RPBE run on N segregated at the Σ3 (111)[1-10] symmetric tilt grain boundary in fcc Cu, 0.66 nm² per solute atom (remark: the same calculation in r2SCAN missed its lab check) finished: segregation energy from an interstitial site in bulk Cu (negative if bound) (most stable site) = -0.08 eV